hybrid DFT (HSE06) gives CuAlTeSe (#9) a theoretical direct band gap of 2.17 eV.
hybrid DFT (HSE06) predicts that PbNi<sub>4</sub>O<sub>8</sub> (#2) has a theoretical direct band gap of 1.60 eV, a theoretical density of 5.76 g/cc and an energy above the lowest-energy combination of other phases of 179 meV per atom.
hybrid DFT (HSE06) predicts that CoSiO<sub>4</sub> (#82) has a theoretical direct band gap of 2.51 eV.
DFT (r2SCAN) gives Ca<sub>2</sub>Fe<sub>2</sub>TaN<sub>5</sub> (#1) a theoretical direct band gap of 1.24 eV.